| compound | space group | method | birefringence | index of refraction (n) |
|---|---|---|---|---|
| CuI₂K | I4/mcm, No. 140 | r2SCAN, of the electrons alone | 0.166 | 2.070 |
| BiF₆KRb₂ | C2/m, No. 12 | HSE06, of the electrons alone, at long wavelengths | 0.008 | 1.443 |
| lithium superoxide | C2/m, No. 12 | r2SCAN, of the electrons alone | 0.652 | 1.862 |
| B₂BiS₆Sc | R3̄, No. 148 | r2SCAN, of the electrons alone, at long wavelengths | 0.352 | 2.854 |
| BiGaO₃ | R3c, No. 161 | HSE06, of the electrons alone, at long wavelengths | 0.050 | 2.260 |
| K₂Sb₂Si | Ibam, No. 72 | r2SCAN, of the electrons alone, at long wavelengths | 0.810 | 2.655 |
| sodium yttrium sulfide | R3̄m, No. 166 | r2SCAN, of the electrons alone, at long wavelengths | 0.253 | 2.186 |
| CaPbTe2 | P4/mmm | r2SCAN, of the electrons alone, at long wavelengths | 0.140 | 3.666 |